Task: estimate the rev-vdW-DF2 result for the CH(O)CHCHCHCH ring adsorbed on Ru(0001).
Answer: shortest bond from adsorbate O to surface Ru 1.97 Å, shortest bond from adsorbate C to surface Ru 2.15 Å, O-C bond length within the adsorbate 1.41 Å and longest C-C bond length within the adsorbate 1.53 Å